Relaxed structures from a DFT study of these cases:
- an O vacancy with added F near the interface of amorphous HfO2 on amorphous SiO2 (model 2)
- an O vacancy near the interface of amorphous HfO2 on amorphous SiO2 (model 2)

They can include metastable forms and reference structures, such as a clean host or a free molecule. Learned potentials proposed many of the starting structures, and made any amorphous part.

A periodic cell (Hf40O149Si35, charge +1, net moment 1 μB), relaxed in r2SCAN:
224
Lattice="11 0 0 0 11 0 0 0 24.807" pbc="T T T"
O 3.121 1.673 0.011
Hf 7.713 1.767 0.302
O 4.959 9.393 0.44
O 7.247 8.049 0.479
O 2.425 9.889 0.453
Hf 1.405 0.727 0.667
O 0.754 7.652 0.693
O 8.715 3.333 1.037
Hf 6.658 4.518 1.073
O 5.336 6.168 1.151
Hf 8.634 9.273 1.274
O 4.561 3.835 1.436
Hf 10.534 4.193 1.464
Hf 4.52 1.856 1.617
O 0.287 2.209 1.636
Hf 3.381 5.537 1.625
O 8.238 0.216 1.709
Hf 5.405 8.042 1.825
O 6.531 2.235 2.015
O 3.375 7.746 1.958
Hf 1.547 8.689 2.143
O 1.559 4.486 2.156
O 0.654 10.655 2.233
O 9.906 8.515 2.497
O 2.744 1.255 2.588
O 7.401 5.255 2.674
O 6.822 9.223 2.846
O 5.101 0.299 2.892
O 10.254 5.483 2.986
Hf 7.061 0.377 3.339
Hf 0.67 1.386 3.527
O 1.156 7.252 3.611
O 3.261 5.656 3.669
O 5.421 7.184 3.921
Hf 1.26 5.161 4.015
Hf 10.105 7.292 4.019
O 2.292 9.634 4.144
Hf 3.613 0.19 4.297
O 0.006 3.191 4.379
Hf 7.184 5.519 4.557
O 7.559 1.775 4.702
O 10.196 0.757 4.769
O 8.239 7.294 4.817
O 7.877 10.146 4.914
O 1.984 1.316 5.049
O 5.505 4.411 5.003
Hf 6.463 8.601 5.004
O 4.466 1.879 5.083
O 10.706 8.871 5.274
O 4.963 9.988 5.252
O 8.113 4.068 5.434
Hf 4.255 5.992 5.402
O 10.956 5.953 5.493
O 2.428 4.522 5.647
Hf 9.44 2.585 5.653
Hf 1.66 8.93 5.92
Hf 6.186 2.671 5.968
Hf 9.463 10.362 6.103
Hf 2.914 2.721 6.227
O 6.266 6.638 6.156
O 3.061 7.472 6.205
O 2.8 10.368 6.854
O 6.054 0.895 7.05
O 6.331 8.904 7.042
O 8.927 1.071 7.125
O 4.545 3.136 7.277
O 10 3.779 7.251
Hf 0.071 5.538 7.384
O 8.885 8.937 7.515
O 0.315 10.089 7.472
Hf 4.861 10.238 7.505
O 4.405 5.684 7.665
Hf 7.469 7.337 7.746
O 1 7.511 7.726
O 1.834 2.151 7.788
O 7.179 3.236 7.781
O 9.421 6.499 8.075
O 1.837 5.005 8.241
Hf 2.985 6.845 8.325
Hf 1.724 0.172 8.63
Hf 7.296 1.214 8.706
Hf 10.473 8.543 8.667
Hf 5.34 4.146 8.834
O 3.947 8.614 8.785
O 7.062 5.504 8.877
O 3.642 0.521 9.021
Hf 8.744 4.228 8.965
O 6.068 10.577 9.114
Hf 1.5 3.387 9.486
O 10.72 4.596 9.502
O 7.137 8.033 9.518
O 5.881 2.338 9.718
O 0.511 1.522 9.764
O 8.847 2.411 9.778
O 3.499 3.471 9.977
O 1.732 9.603 10.062
O 10.254 9.959 10.136
O 8.043 0.072 10.339
O 2.894 6.735 10.392
O 10.811 7.436 10.388
O 5.175 5.314 10.522
Hf 9.848 0.847 10.796
Hf 4.425 1.329 10.762
Hf 3.51 8.688 10.834
Hf 6.558 9.572 10.782
O 8.731 5.303 10.905
Hf 6.829 6.441 10.966
O 4.611 10.324 11.215
O 1.424 4.471 11.269
Hf 10.69 5.645 11.309
O 5.338 7.934 11.287
Hf 3.435 5 11.606
O 2.69 1.629 11.743
Hf 0.313 9.048 11.726
O 7.954 8.048 11.809
O 5.931 1.264 12.135
O 0.392 0.34 12.191
O 8.643 1.381 12.634
O 2.195 9.042 12.638
O 4.671 3.973 12.824
O 6.521 5.889 12.842
O 0.356 7.141 12.755
O 7.244 10.137 12.841
Si 1.64 1.172 12.873
Si 7.106 0.769 13.038
O 9.809 9.43 12.98
Si 8.829 2.994 13.064
O 7.324 3.473 13.091
Si 8.323 8.871 13.13
O 2.72 5.999 13.225
Si 6.063 4.487 13.455
O 1.079 2.462 13.681
O 0.272 4.955 13.675
Si 1.276 6.284 13.826
O 2.375 0.25 13.986
Si 2.357 9.656 14.17
O 9.656 3.101 14.449
Si 0.229 3.541 14.502
O 7.965 8.164 14.511
O 6.953 1.055 14.6
O 3.723 9.036 14.719
O 6.05 4.5 15.071
O 1.119 9.313 15.174
O 1.294 6.793 15.364
O 8.331 5.788 15.659
Si 8.494 7.407 15.842
O 5.956 9.899 15.758
Si 6.114 0.49 15.856
O 4.623 1.133 15.95
O 0.744 3.862 15.979
O 10.013 7.863 16.02
Si 4.644 8.989 16.034
Si 0.599 8.077 16.109
Si 7.148 4.797 16.215
O 5.137 7.489 16.314
O 7.717 3.412 16.817
O 2.637 2.462 16.987
O 7.607 7.825 17.134
O 6.931 0.923 17.176
Si 4.089 1.868 17.307
O 3.818 9.519 17.31
Si 1.366 3.36 17.389
O 6.412 5.522 17.457
Si 6.184 7.105 17.498
O 5.269 2.897 17.739
O 0.925 8.283 17.68
Si 6.838 2.436 17.766
O 0.147 2.609 18.167
O 1.92 4.51 18.403
O 3.942 0.83 18.536
Si 3.606 10.274 18.728
O 5.583 7.529 18.898
Si 0.831 9.092 19.106
O 7.41 2.392 19.247
O 2.087 10.085 19.175
O 10.544 10.073 19.232
O 9.584 4.337 19.517
Si 10.576 3.039 19.633
O 4.554 9.696 19.89
Si 2.06 4.412 20.034
O 8.153 10.929 20.114
Si 5.214 8.283 20.261
Si 8.145 1.516 20.375
O 9.731 1.89 20.365
O 0.821 8.126 20.404
Si 9.462 10.02 20.437
O 0.883 3.398 20.529
O 3.505 3.86 20.501
O 7.833 6.228 20.499
O 9.035 8.479 20.469
O 1.843 5.837 20.711
Si 9.054 5.196 20.792
O 4.259 7.333 21.141
O 6.548 8.539 21.108
Si 7.899 7.677 21.242
O 10.289 6.085 21.272
Si 0.718 6.807 21.337
O 5.943 4.118 21.601
O 7.376 1.904 21.739
Si 4.36 3.953 21.872
O 10.033 10.404 21.899
O 8.549 4.214 21.979
Si 7.195 3.407 22.341
O 4.197 2.482 22.603
O 3.909 5.286 22.702
Si 4.303 6.885 22.7
O 8.239 7.538 22.824
O 0.959 7.057 22.908
O 3.879 10.747 23.204
O 5.787 6.962 23.312
O 3.478 8.073 23.481
Si 9.985 10.829 23.452
Si 4.229 1.267 23.654
O 8.833 0.917 23.779
O 0.401 0.495 23.851
O 6.892 3.259 23.931
Si 7.243 7.022 23.989
Si 3.687 9.48 24.271
Si 0.984 6.461 24.428
O 9.651 9.6 24.47
O 7.671 5.628 24.605
O 5.528 1.216 24.67
O 10.89 5.273 24.698
O 2.437 5.829 24.76

A periodic cell (Hf40O149Si35, charge +1, net moment 1 μB), relaxed in r2SCAN:
224
Lattice="11 0 0 0 11 0 0 0 24.807" pbc="T T T"
O 3.106 1.674 0.057
Hf 7.692 1.744 0.334
O 7.239 8.057 0.47
O 4.954 9.4 0.462
O 2.416 9.88 0.481
Hf 1.389 0.708 0.69
O 0.76 7.621 0.68
O 8.691 3.323 1.055
Hf 6.665 4.531 1.052
O 5.332 6.159 1.134
Hf 8.652 9.246 1.274
O 4.59 3.811 1.463
Hf 10.536 4.152 1.468
Hf 3.386 5.505 1.634
O 8.242 0.178 1.721
Hf 4.511 1.826 1.668
O 0.268 2.169 1.661
Hf 5.394 8.027 1.828
O 3.369 7.715 1.964
O 6.528 2.146 2.072
Hf 1.533 8.653 2.143
O 1.564 4.445 2.155
O 0.634 10.616 2.242
O 9.915 8.464 2.494
O 2.729 1.218 2.628
O 7.394 5.238 2.675
O 5.074 0.229 2.916
O 6.826 9.178 2.852
O 10.253 5.435 2.988
Hf 7.044 0.327 3.344
Hf 0.664 1.328 3.557
O 1.157 7.202 3.598
O 3.264 5.61 3.68
O 5.411 7.147 3.927
Hf 1.259 5.121 4.015
Hf 10.109 7.244 4.024
O 2.281 9.59 4.153
Hf 3.61 0.135 4.347
O 10.985 3.127 4.379
Hf 7.193 5.456 4.568
O 7.542 1.696 4.732
O 10.22 0.678 4.836
O 8.245 7.233 4.829
O 7.909 10.077 4.908
O 5.501 4.37 5.002
Hf 6.494 8.539 4.992
O 1.978 1.278 5.08
O 4.46 1.853 5.072
O 10.716 8.812 5.277
O 4.999 9.934 5.275
O 8.116 3.995 5.44
Hf 4.256 5.962 5.413
O 10.956 5.906 5.487
Hf 9.448 2.503 5.676
O 2.404 4.505 5.669
Hf 1.658 8.894 5.928
Hf 6.179 2.635 5.959
Hf 9.456 10.264 6.143
Hf 2.912 2.703 6.223
O 6.267 6.575 6.162
O 3.04 7.427 6.222
O 2.867 10.353 6.805
O 6.433 8.854 7.022
O 6.016 0.865 7.076
O 8.877 0.956 7.155
O 10.084 3.63 7.244
O 4.54 3.096 7.275
Hf 0.073 5.45 7.375
O 0.37 10.11 7.432
Hf 4.931 10.16 7.497
O 9.027 8.788 7.614
O 4.381 5.637 7.674
Hf 7.501 7.236 7.746
O 1.881 2.138 7.81
O 7.166 3.163 7.77
O 0.957 7.445 7.759
O 9.264 6.144 7.946
O 1.831 4.949 8.294
Hf 2.947 6.779 8.34
Hf 1.813 0.182 8.542
Hf 7.284 1.189 8.691
O 3.929 8.586 8.767
Hf 10.637 8.68 8.816
Hf 5.283 4.084 8.862
Hf 8.709 4.225 8.914
O 6.974 5.403 8.896
O 3.707 0.446 9.059
O 6.262 10.422 9.061
O 10.691 4.584 9.498
O 7.114 7.875 9.535
Hf 1.442 3.337 9.571
O 0.56 1.413 9.713
O 5.855 2.269 9.731
O 8.844 2.339 9.689
O 1.568 9.506 9.929
O 3.47 3.397 10.047
O 10.081 10 10.285
O 2.853 6.739 10.411
O 10.701 7.417 10.429
O 5.114 5.253 10.552
O 7.779 0.252 10.753
Hf 9.935 1.037 10.832
Hf 4.373 1.343 10.832
Hf 3.411 8.697 10.789
Hf 6.465 9.361 10.767
O 8.663 5.232 10.884
Hf 6.795 6.311 10.989
O 4.618 10.302 11.188
O 1.411 4.513 11.281
Hf 10.62 5.588 11.322
O 5.215 7.857 11.27
Hf 3.386 4.999 11.673
O 2.619 1.601 11.789
Hf 0.162 9.056 11.843
O 7.831 8.008 11.862
O 0.394 0.22 12.253
Si 7.237 0.654 12.256
O 5.843 1.377 12.265
O 2.146 9.017 12.601
O 8.612 1.45 12.722
O 0.246 7.082 12.801
Si 1.588 1.123 12.932
O 4.613 3.98 12.914
O 6.475 5.832 12.865
O 7.102 10.126 12.872
O 9.673 9.372 13.099
Si 8.165 8.858 13.19
O 2.579 5.912 13.3
O 7.307 3.519 13.508
Si 5.983 4.496 13.598
O 0.08 4.843 13.667
O 0.991 2.376 13.762
Si 1.114 6.173 13.869
O 2.374 0.203 14.015
Si 8.221 2.358 14.073
Si 2.379 9.603 14.142
Si 0.092 3.443 14.546
O 7.79 8.162 14.571
O 9.591 2.856 14.724
O 3.786 9.037 14.653
O 7.307 1.234 14.81
O 5.848 4.706 15.204
O 1.165 9.209 15.153
O 1.121 6.677 15.408
O 8.25 5.841 15.737
O 5.993 10.071 15.66
Si 6.227 0.642 15.876
O 4.754 1.345 15.885
Si 8.429 7.462 15.886
O 0.696 3.884 15.967
O 9.942 7.961 15.966
Si 4.726 9.094 15.96
Si 0.539 8.035 16.103
Si 7.026 4.9 16.29
O 5.242 7.61 16.29
O 7.587 3.465 16.801
O 2.639 2.523 16.896
O 7.629 7.901 17.232
O 3.885 9.605 17.236
O 6.877 0.978 17.32
Si 4.093 1.958 17.258
Si 1.361 3.391 17.356
O 6.38 5.619 17.579
Si 6.182 7.21 17.554
O 0.85 8.247 17.678
O 5.216 2.981 17.842
Si 6.779 2.514 17.853
O 0.16 2.633 18.165
O 3.887 0.885 18.447
O 1.94 4.519 18.383
Si 3.606 10.324 18.66
O 5.5 7.634 18.909
Si 0.816 9.092 19.087
O 2.089 10.063 19.077
O 10.552 10.102 19.235
O 7.424 2.508 19.303
O 9.588 4.372 19.513
Si 10.587 3.077 19.626
O 4.535 9.805 19.874
Si 2.072 4.434 20.015
O 8.159 10.987 20.09
Si 5.172 8.388 20.28
Si 8.16 1.567 20.388
O 9.747 1.93 20.37
O 0.82 8.16 20.413
O 9.009 8.522 20.448
Si 9.454 10.058 20.427
O 0.891 3.433 20.523
O 3.506 3.875 20.508
O 7.818 6.264 20.489
O 1.843 5.87 20.666
Si 9.043 5.232 20.784
O 6.53 8.597 21.105
O 4.214 7.442 21.161
Si 7.877 7.72 21.226
O 10.28 6.125 21.257
Si 0.721 6.822 21.324
O 5.934 4.122 21.632
O 7.399 1.922 21.766
Si 4.348 3.974 21.886
O 10.008 10.431 21.9
O 8.536 4.252 21.975
Si 7.2 3.426 22.362
O 4.167 2.515 22.644
O 3.896 5.331 22.676
Si 4.284 6.928 22.699
O 8.223 7.572 22.806
O 0.978 7.018 22.902
O 3.865 10.766 23.235
O 5.775 6.995 23.293
O 3.458 8.083 23.52
Si 9.977 10.825 23.462
Si 4.208 1.29 23.687
O 8.819 0.9 23.815
O 0.394 0.49 23.863
O 6.898 3.258 23.951
Si 7.232 7.047 23.971
Si 3.679 9.492 24.297
Si 0.992 6.422 24.423
O 9.663 9.58 24.467
O 7.66 5.646 24.579
O 5.512 1.231 24.697
O 10.897 5.236 24.7
O 2.443 5.789 24.767

A periodic cell (Hf40O149Si35, charge -1, net moment 1 μB), relaxed in r2SCAN:
224
Lattice="11 0 0 0 11 0 0 0 24.807" pbc="T T T"
Hf 7.727 1.757 0.336
O 4.978 9.355 0.444
O 7.275 8.001 0.495
O 2.441 9.892 0.466
Hf 1.405 0.727 0.692
O 0.761 7.672 0.684
O 8.744 3.314 1.01
Hf 6.601 4.487 1.053
O 5.316 6.168 1.142
Hf 8.611 9.26 1.337
O 4.498 3.848 1.389
Hf 10.54 4.191 1.465
Hf 4.507 1.868 1.608
O 0.287 2.204 1.643
Hf 3.357 5.555 1.631
O 8.222 0.232 1.751
Hf 5.416 8.02 1.87
O 6.495 2.343 1.952
O 3.377 7.754 1.97
O 1.556 4.486 2.144
Hf 1.536 8.69 2.169
O 0.654 10.655 2.242
O 9.96 8.535 2.495
O 2.743 1.255 2.573
O 7.372 5.211 2.626
O 6.881 9.205 2.814
O 5.116 0.318 2.87
O 10.251 5.465 2.978
Hf 7.052 0.303 3.405
Hf 0.656 1.377 3.554
O 1.162 7.227 3.574
O 3.255 5.641 3.671
O 5.421 7.165 3.927
Hf 1.26 5.148 4.02
Hf 10.108 7.282 4.018
O 2.276 9.63 4.159
Hf 3.628 0.178 4.298
O 0.007 3.188 4.378
Hf 7.147 5.507 4.511
O 8.226 7.235 4.626
O 7.537 1.758 4.691
O 10.188 0.751 4.785
O 7.879 10.13 4.945
O 1.982 1.303 5.045
O 5.465 4.392 4.986
O 4.449 1.882 5.073
Hf 6.5 8.557 5.113
O 4.999 10.056 5.245
O 10.679 8.852 5.3
O 8.084 4.05 5.393
Hf 4.258 6.008 5.412
O 10.97 5.967 5.489
O 2.406 4.512 5.649
Hf 9.422 2.587 5.66
Hf 6.172 2.684 5.957
Hf 1.638 8.946 5.958
O 6.277 6.61 6.13
Hf 2.899 2.717 6.23
O 3.029 7.482 6.196
Hf 9.453 10.349 6.161
O 2.774 10.385 6.868
O 6.061 0.916 7.053
O 8.918 1.103 7.113
O 6.125 8.874 7.147
O 9.977 3.824 7.228
O 4.528 3.143 7.269
Hf 0.053 5.568 7.393
O 0.295 10.1 7.487
Hf 4.818 10.307 7.529
O 4.371 5.707 7.634
O 8.852 9.045 7.641
Hf 7.441 7.418 7.725
O 0.989 7.538 7.744
O 1.796 2.168 7.779
O 7.151 3.275 7.759
O 9.421 6.559 8.054
O 1.809 5.028 8.248
Hf 2.96 6.868 8.335
Hf 1.681 0.181 8.658
Hf 7.279 1.259 8.721
Hf 10.448 8.536 8.743
Hf 5.329 4.188 8.809
O 7.011 5.557 8.819
O 3.875 8.644 8.808
Hf 8.703 4.284 8.947
O 3.588 0.564 9.043
O 5.993 10.67 9.177
Hf 1.48 3.408 9.492
O 10.69 4.595 9.524
O 7.113 8.115 9.546
O 5.863 2.395 9.711
O 8.82 2.445 9.725
O 0.506 1.54 9.769
O 3.483 3.502 9.962
O 1.684 9.601 10.072
O 10.227 9.967 10.193
O 8.045 0.105 10.314
O 2.884 6.74 10.397
O 10.742 7.408 10.439
O 5.158 5.362 10.49
Hf 9.835 0.902 10.812
Hf 4.423 1.355 10.765
O 8.652 5.398 10.78
Hf 3.483 8.701 10.842
Hf 6.531 9.638 10.824
Hf 6.816 6.5 10.921
O 1.426 4.47 11.282
O 5.312 7.986 11.31
O 4.542 10.356 11.257
Hf 10.61 5.494 11.409
Hf 3.446 5.003 11.595
Hf 0.273 8.998 11.734
O 2.695 1.674 11.766
O 7.917 8.101 11.843
O 5.987 1.25 12.069
O 0.399 0.356 12.201
O 8.715 1.447 12.589
O 2.159 8.997 12.649
O 4.73 3.952 12.755
O 6.543 5.898 12.803
O 0.345 7.07 12.768
Si 1.642 1.179 12.883
Si 9.014 3.175 12.865
O 7.308 10.223 12.866
Si 7.193 0.885 13.004
O 7.407 3.468 12.977
O 9.836 9.392 13.054
O 2.766 6.003 13.234
Si 8.32 8.915 13.155
Si 6.149 4.451 13.358
O 0.36 4.92 13.747
O 1.125 2.423 13.785
Si 1.314 6.263 13.83
O 2.412 0.228 13.958
Si 2.352 9.643 14.152
O 9.646 3.106 14.414
Si 0.208 3.499 14.54
O 7.949 8.201 14.541
O 6.94 1.141 14.568
O 3.72 9.018 14.699
O 6.123 4.443 14.989
O 1.133 9.333 15.196
O 1.33 6.809 15.366
O 8.355 5.799 15.64
O 5.958 9.933 15.703
Si 6.125 0.526 15.801
Si 8.504 7.416 15.837
O 4.63 1.155 15.949
O 0.693 3.814 16.046
O 10.026 7.866 16.028
Si 4.663 9.006 15.992
Si 0.614 8.078 16.1
Si 7.179 4.777 16.15
O 5.162 7.511 16.283
O 7.753 3.422 16.818
O 2.67 2.482 17.024
O 6.949 0.921 17.135
O 7.62 7.804 17.15
Si 4.118 1.87 17.32
O 3.843 9.526 17.282
Si 1.364 3.33 17.423
O 6.396 5.501 17.374
Si 6.187 7.081 17.465
Si 6.882 2.426 17.744
O 0.935 8.274 17.68
O 5.309 2.882 17.762
O 0.197 2.526 18.235
O 1.892 4.492 18.445
O 3.962 0.818 18.54
Si 3.636 10.257 18.707
O 5.563 7.452 18.876
Si 0.856 9.072 19.106
O 7.478 2.35 19.216
O 2.122 10.055 19.176
O 10.577 10.06 19.263
O 9.624 4.287 19.532
Si 10.61 2.987 19.68
O 4.596 9.661 19.851
Si 2.066 4.389 20.069
O 8.178 10.891 20.118
Si 5.227 8.236 20.233
Si 8.166 1.479 20.374
O 9.754 1.849 20.416
O 0.844 8.094 20.394
O 3.522 3.849 20.512
O 7.862 6.186 20.489
O 9.066 8.443 20.473
Si 9.487 9.987 20.461
O 0.905 3.366 20.587
Si 9.078 5.152 20.797
O 1.858 5.811 20.754
O 4.261 7.324 21.14
O 6.574 8.491 21.058
Si 7.923 7.637 21.236
O 10.306 6.053 21.273
Si 0.726 6.792 21.349
O 5.963 4.101 21.595
O 7.36 1.873 21.71
Si 4.383 3.939 21.883
O 10.036 10.365 21.929
O 8.566 4.166 21.974
Si 7.204 3.369 22.34
O 4.215 2.464 22.6
O 3.941 5.278 22.709
Si 4.309 6.887 22.707
O 8.246 7.51 22.818
O 0.943 7.074 22.911
O 3.887 10.725 23.206
O 5.793 7 23.299
O 3.471 8.069 23.477
Si 9.963 10.816 23.483
Si 4.23 1.247 23.66
O 8.818 0.92 23.762
O 0.385 0.47 23.879
O 6.887 3.209 23.916
Si 7.247 7.002 23.994
Si 3.698 9.465 24.292
Si 0.976 6.473 24.435
O 7.629 5.574 24.55
O 9.595 9.603 24.499
O 5.517 1.187 24.678
O 10.88 5.288 24.695
O 2.429 5.837 24.744
O 3.109 1.671 24.797

A periodic cell (Hf40O149Si35, charge +1, net moment 1 μB), relaxed in r2SCAN:
224
Lattice="11 0 0 0 11 0 0 0 24.807" pbc="T T T"
O 3.148 1.673 0.013
Hf 7.733 1.768 0.294
O 4.983 9.385 0.433
O 2.45 9.886 0.442
O 7.263 8.057 0.475
Hf 1.429 0.726 0.649
O 0.787 7.646 0.671
O 8.736 3.332 1.04
Hf 6.689 4.516 1.093
O 5.375 6.175 1.188
Hf 8.664 9.27 1.265
O 4.594 3.831 1.44
Hf 10.566 4.182 1.463
Hf 4.543 1.849 1.622
O 0.323 2.203 1.623
Hf 3.419 5.538 1.625
O 8.262 0.21 1.698
Hf 5.427 8.058 1.837
O 6.556 2.215 2.018
O 3.405 7.754 1.965
O 1.599 4.485 2.148
Hf 1.564 8.691 2.119
O 0.678 10.655 2.212
O 9.972 8.534 2.468
O 2.77 1.244 2.594
O 7.41 5.214 2.72
O 5.12 0.289 2.904
O 6.848 9.227 2.857
O 10.29 5.495 2.965
Hf 7.086 0.372 3.329
Hf 0.712 1.367 3.515
O 1.198 7.256 3.589
O 3.302 5.657 3.671
Hf 1.293 5.175 3.996
O 5.448 7.195 3.985
Hf 10.143 7.309 3.993
O 2.301 9.658 4.143
Hf 3.643 0.193 4.323
O 0.016 3.177 4.321
Hf 7.239 5.539 4.599
O 7.583 1.779 4.685
O 8.266 7.327 4.718
O 10.252 0.726 4.793
O 7.928 10.155 4.92
O 2.016 1.347 5.047
Hf 6.527 8.615 5.037
O 4.493 1.916 5.057
O 5.544 4.458 5.053
O 10.732 8.868 5.28
O 4.998 9.983 5.27
O 8.168 4.063 5.437
Hf 4.286 6.033 5.399
O 10.98 5.969 5.463
Hf 9.481 2.557 5.608
O 2.437 4.555 5.648
Hf 6.204 2.679 5.944
Hf 1.681 8.962 5.917
Hf 9.495 10.35 6.145
Hf 2.943 2.761 6.213
O 6.386 6.686 6.24
O 3.052 7.484 6.211
O 2.848 10.416 6.817
O 6.06 0.923 7.056
O 8.919 1.076 7.109
O 6.45 9.002 7.065
O 10.12 3.727 7.198
O 4.564 3.155 7.28
Hf 0.082 5.589 7.351
O 0.353 10.173 7.436
Hf 4.889 10.258 7.519
O 4.439 5.71 7.649
O 9.028 8.89 7.638
O 7.16 3.316 7.737
O 1.831 2.209 7.759
O 0.988 7.515 7.757
O 9.287 6.272 7.94
Hf 7.518 7.426 7.859
O 1.824 5.018 8.246
Hf 2.99 6.843 8.331
Hf 1.734 0.265 8.571
Hf 7.3 1.244 8.72
Hf 8.772 4.205 8.747
O 3.954 8.62 8.762
Hf 10.65 8.7 8.837
Hf 5.333 4.166 8.852
O 3.633 0.57 9.011
O 7.189 5.476 9.235
O 6.019 10.662 9.171
Hf 1.461 3.413 9.475
O 10.651 4.67 9.561
O 7.016 8.143 9.579
O 5.899 2.402 9.723
O 8.842 2.454 9.684
O 0.54 1.546 9.754
O 3.496 3.454 9.942
O 1.613 9.546 9.89
O 8.051 0.13 10.315
O 10.218 10.024 10.284
O 5.011 5.456 10.437
O 2.77 6.782 10.388
O 10.666 7.466 10.477
Hf 4.4 1.39 10.75
Hf 3.387 8.739 10.788
Hf 9.83 0.992 10.853
Hf 6.478 9.752 10.898
Hf 6.591 6.613 11.027
O 4.466 10.364 11.191
O 1.492 4.44 11.284
Hf 10.872 5.638 11.441
O 5.215 8.027 11.375
Hf 3.448 4.986 11.623
O 2.687 1.648 11.772
Hf 0.232 9.104 11.848
O 9.207 4.713 11.922
O 7.844 8.074 11.881
O 6.02 1.057 11.963
O 0.419 0.306 12.229
O 8.703 1.4 12.621
O 2.184 9.119 12.599
Si 8.927 3.223 12.704
O 4.691 3.817 12.695
O 6.483 5.758 12.781
O 0.516 7.165 12.804
Si 1.645 1.176 12.908
O 7.293 3.287 12.875
O 7.299 10.201 12.928
Si 7.18 0.883 13.027
O 9.786 9.324 13.134
O 2.879 6.039 13.245
Si 8.26 8.87 13.213
Si 6.1 4.304 13.344
O 1.087 2.436 13.748
O 0.5 4.969 13.691
Si 1.439 6.311 13.879
O 2.411 0.263 14.014
O 9.639 3.295 14.187
Si 2.363 9.672 14.158
Si 0.205 3.559 14.471
O 6.838 1.168 14.558
O 7.888 8.121 14.568
O 3.709 8.998 14.687
O 6.111 4.321 14.96
O 1.104 9.303 15.132
O 1.42 6.81 15.415
O 8.32 5.724 15.621
O 5.936 9.925 15.685
Si 6.064 0.519 15.808
Si 8.499 7.332 15.842
O 4.565 1.129 15.942
O 0.613 3.814 16.003
O 10.038 7.763 15.953
Si 4.649 8.994 15.994
Si 7.14 4.716 16.142
Si 0.61 8.068 16.09
O 5.164 7.507 16.279
O 7.718 3.377 16.833
O 2.601 2.467 16.972
O 6.89 0.902 17.14
O 7.64 7.726 17.165
Si 4.049 1.863 17.302
O 6.331 5.462 17.329
O 3.811 9.52 17.266
Si 1.304 3.326 17.383
Si 6.179 7.048 17.46
O 5.247 2.875 17.734
O 0.889 8.303 17.663
Si 6.815 2.404 17.759
O 0.13 2.541 18.198
O 1.863 4.478 18.399
O 3.904 0.819 18.527
Si 3.607 10.252 18.697
O 5.574 7.435 18.874
Si 0.824 9.083 19.103
O 7.383 2.34 19.244
O 2.1 10.047 19.177
O 10.548 10.076 19.242
O 9.588 4.305 19.526
Si 10.568 2.999 19.654
O 4.586 9.655 19.823
Si 2.043 4.379 20.025
O 8.141 10.9 20.136
Si 5.222 8.236 20.217
Si 8.121 1.489 20.386
O 9.706 1.867 20.396
O 0.813 8.1 20.388
Si 9.463 10.005 20.443
O 0.877 3.364 20.547
O 3.497 3.84 20.488
O 7.846 6.203 20.49
O 9.05 8.461 20.47
O 1.838 5.812 20.693
Si 9.062 5.171 20.796
O 4.261 7.321 21.129
O 6.552 8.502 21.069
Si 7.907 7.654 21.228
O 10.293 6.062 21.285
Si 0.723 6.785 21.326
O 5.942 4.115 21.595
O 7.351 1.89 21.747
Si 4.357 3.946 21.855
O 10.045 10.389 21.9
O 8.548 4.196 21.984
Si 7.188 3.399 22.341
O 4.208 2.479 22.599
O 3.905 5.28 22.683
Si 4.311 6.876 22.688
O 8.235 7.529 22.815
O 0.99 7.034 22.894
O 3.905 10.747 23.2
O 5.79 6.937 23.319
Si 10.004 10.83 23.445
O 3.498 8.073 23.468
Si 4.253 1.267 23.652
O 0.424 0.493 23.836
O 8.856 0.922 23.773
O 6.901 3.264 23.936
Si 7.25 7.019 23.991
Si 3.712 9.476 24.26
Si 1.02 6.447 24.415
O 9.673 9.601 24.463
O 7.695 5.636 24.629
O 5.55 1.212 24.671
O 10.934 5.253 24.694
O 2.48 5.832 24.759
